DD-PBE0 on HSE06 geometries predicts that the tungsten–scandium complex (W_Hf–Sc_Hf) in baddeleyite-type HfO₂ (charge 0, spin 1/2, about C1 symmetry, nucleus: Hf with 7 O at 2.04 to 2.23 Å, 3.42 Å from the atom with the most spin) (remark: hardly checked against measurements for such a metal; the isotropic part lacks core polarization) has a ¹⁷⁷Hf Fermi contact hyperfine interaction of 25.1 MHz and a ¹⁷⁷Hf anisotropic hyperfine parameter b (A∥ = a + 2b) of 0.94 MHz.